Relaxed structures from a DFT study of the aqueous cleavage of the Si-N bond of Si(NHSiH3)F2-NHSiH3 (a cluster model of silicon nitride) by OH⁻ with N(CH3)4⁺; 3 further explicit waters, its parts already together

They can include metastable forms and fragments. Learned potentials proposed many of the starting structures.

The reactants' complex (4 C, 2 F, 27 H, 3 N, 4 O and 3 Si atoms, singlet), relaxed in B3LYP-D4 in a continuum of water:
43
pbc="F F F"
F 3.371 -2.171 -0.744
Si 1.956 -1.503 -0.319
F 1.977 -1.794 1.274
N 2.06 0.138 -0.69
Si 3.409 1.228 -0.735
N 0.616 -2.268 -0.97
Si -0.422 -3.52 -0.383
O -0.315 -1.275 -3.376
C -1.675 0.874 3.717
N -1.031 0.964 2.366
C -1.295 -0.298 1.602
C -1.603 2.129 1.615
C 0.447 1.154 2.53
O -0.231 1.778 -1.692
O -2.198 -0.19 -1.986
O 0.893 0.885 -4.074
H 1.165 0.591 -0.937
H 4.571 0.565 -0.099
H 3.774 1.61 -2.124
H 3.079 2.473 0.004
H 0.315 -1.905 -1.919
H -0.602 -4.572 -1.416
H -1.772 -2.995 -0.044
H 0.168 -4.126 0.834
H -0.55 -1.914 -4.063
H -1.468 1.801 4.264
H -1.251 0.013 4.247
H -2.755 0.743 3.579
H -0.85 -1.136 2.15
H -2.379 -0.431 1.512
H -0.843 -0.205 0.609
H -2.681 1.97 1.496
H -1.413 3.042 2.192
H -1.113 2.184 0.637
H 0.906 1.196 1.536
H 0.846 0.303 3.094
H 0.618 2.089 3.075
H 0.184 1.613 -2.571
H -0.99 1.151 -1.685
H -2.308 -0.732 -1.192
H -1.506 -0.685 -2.557
H 0.413 -0.004 -3.88
H 0.485 1.229 -4.881

The products' complex (4 C, 2 F, 27 H, 3 N, 4 O and 3 Si atoms, singlet), relaxed in B3LYP-D4 in a continuum of water:
43
pbc="F F F"
F 2.583 0.808 -0.685
Si 1.25 1.853 -1.155
F -0.038 2.912 -1.616
N 1.089 2.392 0.487
Si -0.063 3.505 1.113
N -2.201 0.72 -2.694
Si -3.334 0.281 -1.446
O 0.42 0.507 -1.712
C 1.33 -1.059 1.973
N -0.106 -1.476 1.857
C -0.98 -0.259 1.818
C -0.295 -2.263 0.595
C -0.478 -2.321 3.037
O 3.291 -1.81 -1.139
O 1.03 -1.876 -2.8
O 2.252 2.645 -2.254
H 1.716 1.968 1.166
H 0.052 4.876 0.547
H 0.18 3.61 2.579
H -1.476 3.076 0.932
H 0.823 -0.976 -2.429
H -3.162 1.236 -0.328
H -4.762 0.308 -1.869
H -3.008 -1.095 -1.004
H -0.504 0.668 -2.039
H 1.95 -1.961 2.018
H 1.446 -0.466 2.888
H 1.593 -0.461 1.094
H -2.023 -0.583 1.732
H -0.69 0.347 0.953
H -0.829 0.309 2.743
H 0.361 -3.14 0.63
H -1.345 -2.57 0.532
H -0.034 -1.622 -0.253
H 0.167 -3.208 3.046
H -1.53 -2.614 2.938
H -0.329 -1.731 3.948
H 3.114 -0.877 -0.902
H -2.168 0.101 -3.507
H 1.251 -1.72 -3.73
H -2.26 1.683 -3.031
H 2.561 -2.002 -1.768
H 3.15 2.285 -2.265

An intermediate (4 C, 2 F, 27 H, 3 N, 4 O and 3 Si atoms, singlet), relaxed in B3LYP-D4 in a continuum of water:
43
pbc="F F F"
F -1.644 0.372 -1.126
Si -1.562 -0.879 0.106
F -1.526 -2.101 1.335
N -0.568 -1.862 -0.919
Si 0.127 -3.395 -0.56
N -0.886 0.269 1.248
Si -0.093 -0.158 2.728
O -3.246 -1.054 0.049
C 3.932 1.597 -1.234
N 2.639 0.839 -1.282
C 1.492 1.805 -1.251
C 2.58 0.032 -2.544
C 2.553 -0.078 -0.099
O -3.247 1.706 2.21
O -3.334 2.517 -0.503
O -4.765 -0.665 2.28
H -0.345 -1.474 -1.833
H 0.928 -3.803 -1.747
H -0.874 -4.466 -0.307
H 1.045 -3.372 0.609
H -4.467 -1.248 2.994
H -1.053 -0.615 3.764
H 0.956 -1.2 2.586
H 0.571 1.074 3.234
H -4.215 -0.915 1.496
H 4.758 0.877 -1.253
H 3.98 2.259 -2.106
H 3.957 2.182 -0.307
H 1.583 2.478 -2.112
H 1.543 2.373 -0.315
H 0.555 1.239 -1.303
H 3.424 -0.667 -2.549
H 2.643 0.716 -3.398
H 1.631 -0.515 -2.562
H 2.607 0.527 0.813
H 1.601 -0.616 -0.148
H 3.394 -0.78 -0.142
H -0.55 1.135 0.826
H -2.426 1.231 1.941
H -3.414 2.314 0.456
H -2.726 1.825 -0.825
H -3.673 -0.477 -0.6
H -3.885 0.971 2.347

An intermediate (4 C, 2 F, 27 H, 3 N, 4 O and 3 Si atoms, singlet), relaxed in B3LYP-D4 in a continuum of water:
43
pbc="F F F"
F -3.347 1.229 1.272
Si -1.937 0.45 0.909
F -1.932 -0.243 2.47
N -1.985 -1.123 0.198
Si -2.082 -2.629 1.044
N -2.169 1.269 -0.925
Si -3.576 0.802 -1.926
O -0.577 1.313 1.191
C 1.543 -1.754 -0.45
N 2.513 -1.26 0.58
C 1.858 -1.27 1.929
C 2.932 0.14 0.242
C 3.717 -2.151 0.601
O 0.496 2.941 -0.488
O 0.446 1.172 -2.37
O -1.756 4.214 -0.608
H -1.873 -1.218 -0.809
H -3.311 -2.744 1.87
H -2.125 -3.695 0.007
H -0.92 -2.909 1.925
H -2.182 2.296 -0.778
H -3.241 -0.475 -2.592
H -4.768 0.654 -1.069
H -3.804 1.857 -2.941
H 1.318 3.334 -0.166
H 1.255 -2.78 -0.192
H 0.664 -1.102 -0.443
H 2.033 -1.728 -1.43
H 2.582 -0.908 2.668
H 0.983 -0.613 1.893
H 1.556 -2.298 2.16
H 3.404 0.132 -0.748
H 2.042 0.778 0.234
H 3.643 0.482 1.003
H 3.392 -3.168 0.851
H 4.416 -1.776 1.357
H 4.182 -2.132 -0.392
H -1.301 1.109 -1.47
H -0.147 1.949 0.513
H 0.568 1.908 -1.676
H 0.305 1.634 -3.208
H -0.82 3.823 -0.525
H -1.996 4.491 0.288

An intermediate (4 C, 2 F, 27 H, 3 N, 4 O and 3 Si atoms, singlet), relaxed in B3LYP-D4 in a continuum of water:
43
pbc="F F F"
F -0.11 3.89 1.131
Si 0.184 2.29 0.816
F 1.719 2.457 1.536
N -1.687 2.298 0.071
Si -2.146 3.659 -0.999
N -0.276 1.084 1.951
Si 0.644 0.543 3.307
O 0.847 1.986 -0.662
C 1.256 -2.169 -1.91
N 1.597 -2.249 -0.453
C 0.34 -2.142 0.357
C 2.269 -3.557 -0.167
C 2.518 -1.121 -0.094
O -2.337 -0.106 -1.182
O -2.676 -0.756 1.336
O -0.526 0.877 -2.697
H -1.921 1.378 -0.403
H -3.215 3.191 -1.912
H -2.652 4.762 -0.156
H -0.972 4.087 -1.784
H -1.152 0.573 1.805
H 1.937 -0.1 2.956
H 0.942 1.631 4.274
H -0.183 -0.476 4.008
H 0.302 1.643 -1.416
H 2.185 -2.236 -2.488
H 0.755 -1.213 -2.098
H 0.59 -3.004 -2.158
H -0.334 -2.956 0.064
H -0.121 -1.171 0.157
H 0.602 -2.228 1.418
H 1.579 -4.368 -0.43
H 2.516 -3.596 0.901
H 3.181 -3.619 -0.772
H 3.43 -1.214 -0.695
H 2.009 -0.175 -0.308
H 2.752 -1.192 0.975
H -3.514 -0.352 1.605
H -3.207 -0.023 -1.597
H -2.306 2.32 0.889
H -2.581 -0.529 0.351
H -1.294 0.444 -2.162
H -0.947 1.439 -3.364
